Calculated properties

formula & system & method & remark & result \\
\hline
bare Si(001)-2×1 & band of the scissor of SiH2 bonded to two Si (mixed with the scissor of SiH2 bonded to Si; one mode per cell) at the reacting site after the step Si2H6(g) → Si2H5* + H* (at the two atoms of one dimer (bare Si and bare Si)), 2.4 nm² cell & r2SCAN+rVV10 & the product may have lower forms & harmonic wavenumber 912 cm⁻¹; harmonic wavenumber after deuteration (H → D) 663 cm⁻¹ \\
α-cristobalite SiO2(101) surface with 4.9 single silanol groups per nm² & band of the torsion of OH bonded to Si (2 modes per cell) at the reacting site after the step O-H* + Hf(OMe)4 → O-Hf(OMe)3* + MeOH, 1.6 nm² cell & r2SCAN+rVV10 & such values missed their lab check in r2SCAN+rVV10; the product may have lower forms & intensity-weighted band centre (harmonic) 787 cm⁻¹; harmonic wavenumber after deuteration (H → D) 562 cm⁻¹ \\
β-Si3N4(0001) with 6.0 NH2/nm² and 6.0 NH/nm² & band of the rock of CH3 bonded to N (the highest in wavenumber of 4 such; 2 modes per cell) at the reacting site after the step N-H* + HfCp(NMe2)3 → N-Hf(C5H5)(NMe2)2* + HNMe2, 1.5 nm² cell & DFT (PBEsol) & such values missed their lab check in r2SCAN+rVV10; the product may have lower forms & intensity-weighted band centre (harmonic) 1219 cm⁻¹ \\